crystal & system & functional & remark & E$_{HOMO}$ of the slab's top half (vs. vacuum level) [eV] & E$_{LUMO}$ − E$_{vac}$ for the upper half of the slab [eV] \\
\hline
hydroxylated α-Al2O3(1-102), with 4.1 terminal OH and 4.1 bridging OH per nm², after replacing 5.8 OH per nm² by Cl & in-plane supercell area: 1.22 nm2 & HSE06//r2SCAN+rVV10 & a rebuilt layer, which a real surface needn't reach; the starting surface has a lower form & -8.76 & -2.42 \\
originally adsorbate-free Si(111) in the (2×2) adatom/rest-atom reconstruction, with 1.3 Cl nm⁻² added by adsorption & in-plane supercell area: 1.53 nm2 & HSE06//r2SCAN+rVV10 & r2SCAN+rVV10 missed its lab check on level shifts & -4.96 & -4.45 \\
H-passivated Ge(110) (one H per top Ge atom) in which 8.8 H/nm² have been swapped for Br & in-plane supercell area: 1.36 nm2 & r2SCAN+rVV10 & a rebuilt layer, which a real surface needn't reach; this method missed its lab check on level shifts & -5.86 & -4.99 \\